Task: estimate the MEAM (force field) result for intermetallic Mn<sub>4</sub>Fe<sub>3</sub>Ni in Fmm2.
Answer: v<sub>t</sub> (polycrystal) 2.387 km s⁻¹ and Debye temperature derived from elastic moduli 349.7 K

Q: What does HSEsol give for Co3GeAl2 in P4/mmm?
A: The v<sub>t</sub> (polycrystal) is 3.636 km s⁻¹ and the Debye temperature derived from elastic moduli is 537.5 K.